{"formula": "tetragonal RbLiMgCl4 (rubidium lithium magnesium chloride)", "sg": "I4mm", "xc": "HSE06", "remark": "doubtful: it includes the strain energy of another functional's geometry", "E_form [eV atom⁻¹]": -1.89}
{"formula": "tetragonal AlAg2BSe4", "sg": "I-4", "xc": "r2SCAN", "mass per unit volume [g/cm3]": 5.418, "average nearest-neighbor distance ⟨d_NN⟩ [Å]": 2.265, "lattice parameter along the a axis [Å]": 5.865, "c lattice constant [Å]": 10.15, "mean separation ⟨d⟩ between aluminum and its 4 closest neighbors [Å]": 2.403, "mean separation ⟨d⟩ between boron and its 4 closest neighbors [Å]": 2.080}
{"formula": "CuC2N2S2", "sg": "P-1", "xc": "LDA+U", "remark": "not the ground state", "magnetization M [μ_B/atom]": 0.14}
{"formula": "tetragonal intermetallic TaVPd2", "sg": "P4mm", "xc": "rev-vdW-DF2", "calculated bandgap energy [eV]": 0.00}